DFT results

crystal; system; method; remark; lowest unoccupied eigenvalue of the reacted slab, referenced to the vacuum level, with no gas-phase products present [eV]
Si(100)-(2×1), with one F on each dimer atom; etch step (*Si)2(*SiF)SiF + H2O(g) → (*Si)2(*SiF)Si(OH) + HF(g) (H2O replacing F), 1.18 nm² cell; r²SCAN+rVV10; its k-points omit Γ, so the gap may be too wide; -4.98